compound & symmetry & method & remark & energy of formation [eV per atom] & measured \\
\hline
D022 tantalum trialuminide & - & TM & - & -0.33 & formation enthalpy -95.3 kJ/mol (298 K, Knudsen effusion mass spectrometry) \\
tetragonal SrZnGaN & #129 & DFT-PBEsol & - & -0.47 & - \\
K5AuCl4 & C2/m & PET-OMAD-S (machine-learned potential) & - & -1.58 & - \\
TaPt2Se4Te2 & C2/m & DFT-HSE06 & doubtful: it includes the strain energy of another functional's geometry & -0.39 & - \\